First-principles data

r2SCAN on HSE06 geometries predicts that a tantalum-for-hafnium substitution paired with a carbon-for-oxygen substitution (TaHf–CO) in polar orthorhombic hafnium dioxide (space group Pca21) (charge 0, spin 1/2, on the O site with 3 Hf at a mean 2.10 Å, about C1 symmetry, nucleus: O with 2 Hf at 2.05 to 2.16 Å and 1 Ta at 2.11 Å, 2.69 Å from the atom with the most spin) (remark: this charge is never the stable one; the electron may be partly the host's own; in a test radical the isotropic part was over 25% off the all-electron value) has an isotropic ¹⁷O HFCC of -11.5 MHz and an anisotropic ¹⁷O hyperfine coupling constant b (A∥ = a + 2b) of -6.91 MHz. hybrid DFT (HSE06) gives Ga on Al's site next to a vacancy of O in theta-Al2O3 (space group C2/m) (charge +1, spin 1/2, on the Al site with 4 O at a mean 1.77 Å and the O site with 3 Al at a mean 1.83 Å, about Cs symmetry, nucleus: O with 1 Ga at 1.87 Å and 3 Al at 1.92 to 1.97 Å, 1.87 Å from the atom with the most spin) (remark: this charge is never the stable one) an isotropic ¹⁷O HFCC of -20.7 MHz, an anisotropic ¹⁷O hyperfine coupling constant b (A∥ = a + 2b) of -6.13 MHz, a ¹⁷O quadrupolar coupling constant C_Q of -2.84 MHz, an asymmetry parameter η of 0.09, a Voronoi spin population of the atom of 0.034 electrons and an atomic s spin population ρ_s (PAW sphere) of 0.003 electrons.